Computed values

## Pb4S2SeTe (P4mm), +1.5% uniaxial strain along [100]
PBEsol results
volume: 28.7 Å^3/atom

## BaAgGa (P4/nmm)
PET-OMat-S (machine-learned potential) results
volume: 29.7 Å^3/atom

## SrTe (P63/mmc)
optB88-vdW results
volume: 37.9 Å^3/atom

## Ti4C3O (Cmmm)
HISS results
volume: 9.8 Å^3/atom

## Ti5VNiPd (Pmm2), (100) in-plane biaxial strain of +1.5%
r²SCAN+SOC results
volume: 15.2 Å^3/atom

## Pb3Ge4S3Se4 (R3m)
LDA results
volume: 22.7 Å^3/atom

## Ba2SeH2 (Fmmm)
SevenNet-0 (machine-learned potential) results
volume: 25.4 Å^3/atom

## LaYCN2O2 (P3m1)
LDA results
volume: 14.7 Å^3/atom